First-principles data

With r²SCAN + T-matrix and Boltzmann transport, we obtain for iron incorporated on the zirconium sublattice in monoclinic zirconium dioxide (1 × 10^20 defects per cm^3, each with charge -1 and 5 unpaired electrons, no scattering by free carriers, mean over crystal directions) (remark: this method missed its lab check on dopants that give free carriers; the defect's scattering is probably a little low; leaves out scattering by the defect's spin or reorientation; the host's anharmonic force constants fit less well than usual) a thermal conductivity (lattice part, 200 K) of 13.4 W m⁻¹ K⁻¹, a thermal conductivity (lattice part, 400 K) of 7.13 W m⁻¹ K⁻¹ and a thermal conductivity (lattice part, 600 K) of 5.09 W m⁻¹ K⁻¹.
With r²SCAN + T-matrix and Boltzmann transport, we obtain for tin incorporated on the selenium sublattice in zinc-blende ZnSe (neutral charge state, spin moment 2 μ_B, defect density 1×10²⁰ cm⁻³) (remark: this method missed its lab check; leaves out scattering by the defect's spin or reorientation; rough, as its electronic state depends on the k-points; rough, as a distortion around the defect is nearly unstable) a thermal conductivity (lattice part, 200 K) of 10.3 W m⁻¹ K⁻¹, a thermal conductivity (lattice part, 400 K) of 6.46 W m⁻¹ K⁻¹ and a thermal conductivity (lattice part, 600 K) of 4.62 W m⁻¹ K⁻¹.
Calculations on interstitial iron in baddeleyite-type hafnia (1 × 10^20 defects per cm^3, each with charge +2 and 2 unpaired electrons, no scattering by free carriers, mean over crystal directions) with PBEsol (partly with r²SCAN force constants) + T-matrix and Boltzmann transport (remark: the same calculation in r2SCAN missed its lab check on dopants that give free carriers; the defect's scattering is probably a little low; leaves out scattering by the defect's spin or reorientation; the host's anharmonic force constants fit less well than usual; sensitive to a small gap between the defect's levels) yield a thermal conductivity (lattice part, 200 K) of 16.2 W m⁻¹ K⁻¹, a thermal conductivity (lattice part, 400 K) of 8.31 W m⁻¹ K⁻¹ and a thermal conductivity (lattice part, 600 K) of 5.80 W m⁻¹ K⁻¹.
With PBEsol (partly with r²SCAN force constants) + T-matrix and Boltzmann transport, we obtain for interstitial Cu in alpha-Al2O3 (space group R-3c) (charge +2, 1 unpaired electron, no free-carrier scattering, 1e20 defects/cm³, averaged over directions) (remark: the same calculation in r2SCAN missed its lab check on dopants that give free carriers; the defect's scattering is probably a little low; leaves out scattering by the defect's spin or reorientation; sensitive to a small gap between the defect's levels) a thermal conductivity (lattice part, 200 K) of 39.6 W m⁻¹ K⁻¹, a thermal conductivity (lattice part, 400 K) of 19.2 W m⁻¹ K⁻¹ and a thermal conductivity (lattice part, 600 K) of 13.4 W m⁻¹ K⁻¹.
With HSE06 (partly with r²SCAN force constants) + T-matrix and Boltzmann transport, we obtain for potassium incorporated on the indium sublattice in zinc-blende indium phosphide (defect charge -2, K in a relaxed off-site position, scattering by free carriers excluded, 1e20 defects per cm³) (remark: the same calculation in r2SCAN missed its lab check on dopants that give free carriers; the defect's scattering is probably a little low) a thermal conductivity (lattice part, 200 K) of 24.3 W m⁻¹ K⁻¹, a thermal conductivity (lattice part, 400 K) of 14.8 W m⁻¹ K⁻¹ and a thermal conductivity (lattice part, 600 K) of 10.8 W m⁻¹ K⁻¹.
With HSE06 (partly with r²SCAN force constants) + T-matrix and Boltzmann transport, we obtain for interstitial iron in wurtzite zinc oxide (1 × 10^20 defects per cm^3, each with charge +3 and 5 unpaired electrons, no scattering by free carriers, mean over crystal directions) (remark: the same calculation in r2SCAN missed its lab check on dopants that give free carriers; the defect's scattering is probably a little low; leaves out scattering by the defect's spin or reorientation) a thermal conductivity (lattice part, 200 K) of 29.8 W m⁻¹ K⁻¹, a thermal conductivity (lattice part, 400 K) of 17.8 W m⁻¹ K⁻¹ and a thermal conductivity (lattice part, 600 K) of 12.8 W m⁻¹ K⁻¹.
Calculations on interstitial ruthenium in diamond cubic silicon (neutral charge state, spin moment 2 μ_B, defect density 1×10²⁰ cm⁻³) with HSE06 (partly with r²SCAN force constants) + T-matrix and Boltzmann transport (remark: the same calculation in r2SCAN missed its lab check; leaves out scattering by the defect's spin or reorientation; from a small supercell, whose images affect the defect strongly) yield a thermal conductivity (lattice part, 200 K) of 102 W m⁻¹ K⁻¹, a thermal conductivity (lattice part, 400 K) of 58.2 W m⁻¹ K⁻¹ and a thermal conductivity (lattice part, 600 K) of 41.9 W m⁻¹ K⁻¹.
Calculations on interstitial zinc in aluminum antimonide (space group F-43m) (neutral defects at 1e20 cm⁻³) with r²SCAN + T-matrix and Boltzmann transport (remark: this method missed its lab check) yield a thermal conductivity (lattice part, 200 K) of 34.1 W m⁻¹ K⁻¹, a thermal conductivity (lattice part, 400 K) of 20.5 W m⁻¹ K⁻¹ and a thermal conductivity (lattice part, 600 K) of 14.7 W m⁻¹ K⁻¹.
Calculations on vanadium incorporated on the gallium sublattice in monoclinic gallium(III) oxide (1×10²⁰ defects per cm³ on octahedral gallium sites, each of charge +2, ignoring scattering by free electrons and holes, mean over crystal directions) with PBEsol (partly with r²SCAN force constants) + T-matrix and Boltzmann transport (remark: the same calculation in r2SCAN missed its lab check on dopants that give free carriers; the defect's scattering is probably a little low; the change in the bonds probably reaches beyond the atoms calculated) yield a thermal conductivity (lattice part, 200 K) of 20.3 W m⁻¹ K⁻¹, a thermal conductivity (lattice part, 400 K) of 10.3 W m⁻¹ K⁻¹ and a thermal conductivity (lattice part, 600 K) of 7.04 W m⁻¹ K⁻¹.
With HSE06 (partly with r²SCAN force constants) + T-matrix and Boltzmann transport, we obtain for sulfur incorporated on the arsenic sublattice in c-boron arsenide (1 × 10²⁰ cm⁻³ neutral defects, each with 1 unpaired spin) (remark: the same calculation in r2SCAN missed its lab check; leaves out scattering by the defect's spin or reorientation; from a small supercell, whose images affect the defect strongly; the force constants are rough) a thermal conductivity (lattice part, 200 K) of 233 W m⁻¹ K⁻¹, a thermal conductivity (lattice part, 400 K) of 147 W m⁻¹ K⁻¹ and a thermal conductivity (lattice part, 600 K) of 118 W m⁻¹ K⁻¹.
Calculations on rhodium incorporated on the silicon sublattice in β-silicon nitride (q = +1, defect density 1×10²⁰ cm⁻³, without phonon-carrier scattering, orientational average) with r²SCAN + T-matrix and Boltzmann transport (remark: this method missed its lab check on dopants that give free carriers; the defect's scattering is probably a little low; may not be converged in the phonon mesh; this method makes the pure crystal's conductivity far too high) yield a thermal conductivity (lattice part, 200 K) of 83.6 W m⁻¹ K⁻¹, a thermal conductivity (lattice part, 400 K) of 51.7 W m⁻¹ K⁻¹ and a thermal conductivity (lattice part, 600 K) of 38.9 W m⁻¹ K⁻¹.
With HSE06 (partly with r²SCAN force constants) + T-matrix and Boltzmann transport, we obtain for substitutional chromium in carbon (space group Fd-3m) (charge state -1, 1 unpaired electron, free-carrier scattering neglected, defect concentration 1 × 10²⁰ cm⁻³) (remark: the same calculation in r2SCAN missed its lab check on dopants that give free carriers; leaves out scattering by the defect's spin or reorientation; rough, as its electronic state depends on the k-points) a thermal conductivity (lattice part, 200 K) of 1120 W m⁻¹ K⁻¹, a thermal conductivity (lattice part, 400 K) of 549 W m⁻¹ K⁻¹ and a thermal conductivity (lattice part, 600 K) of 469 W m⁻¹ K⁻¹.
Calculations on tungsten incorporated on the indium sublattice in ZB indium arsenide (q = +1, S = 2/2, without phonon–carrier scattering, n_def = 1×10²⁰ cm⁻³) with HSE06 (partly with r²SCAN force constants) + T-matrix and Boltzmann transport (remark: the same calculation in r2SCAN missed its lab check on dopants that give free carriers; the defect's scattering is probably a little low; leaves out scattering by the defect's spin or reorientation) yield a thermal conductivity (lattice part, 200 K) of 29.1 W m⁻¹ K⁻¹, a thermal conductivity (lattice part, 400 K) of 15.1 W m⁻¹ K⁻¹ and a thermal conductivity (lattice part, 600 K) of 9.84 W m⁻¹ K⁻¹.